DFT results

- a-InGaZnO (In:Ga:Zn = 2:3:1), Ga atom (bonded to 4 O; 3.68 Å from the defect) at an O vacancy with one H 3.0 Å away (charge -1; as H on metal; the missing O was bonded to 2 Ga and 1 Zn; the metals nearest to the vacant site are Zn at 1.8 Å, In at 2.0 Å, In at 2.5 Å, Ga at 3.3 Å and Ga at 3.5 Å): HSE06 on r²SCAN geometries (remark: such values missed their lab check; a learned potential made the glass; metals trap two of the electrons, and in HSE06 such forms are almost never as stable as charge +1; includes a lasting rearrangement of the glass) quadrupole coupling C_Q of ⁷¹Ga -17.2 MHz
- the (21-34) twin boundary in hcp Hf: r²SCAN + Landauer transport (remark: this method missed its lab check) specific resistance 2.08 fΩ m², mean electron reflection probability 52.9 %, Landauer conductance per area 0.2537 ×10¹⁵ S/m²